When undoped InGaZnO4 (R-3m) is measured, the band gap is 3.5 eV (single crystal). A sodium dopant on an indium site in IGZO (R3m, no. 160) (1 out of 7) was studied in DSH, where its calculated widest gap in the density of states around E_F equals 2.362 eV, its calculated energy separation between the highest filled and lowest empty states equals 1.154 eV, its total spin moment m_s of the cell equals 2 Bohr magnetons and its maximum atom-resolved spin moment equals 0.574 Bohr magnetons.
A freestanding sheet of NiSTe (P3m1, no. 156) (2-layer stack) was studied in r²SCAN, where its DOS near E_F (about ±0.2 eV) equals 0.425 states/eV per atom.
Within PET-OMAD-S (machine-learned potential), CaMg5Y4 (P4/mmm, no. 123) is found to have a second-order elastic constant C44 of 35.81 GPa, a Hill-averaged Poisson ratio of 0.274, a longitudinal sound velocity v_l (polycrystalline) of 4.470 km s⁻¹, a polycrystalline shear wave velocity of 2.495 km s⁻¹ and a Debye temperature derived from elastic moduli of 275.1 K.
TiMo4 (R-3m) was studied in HSE12s, where its DOS near E_F (about ±0.4 eV) equals 0.464 states/eV per atom.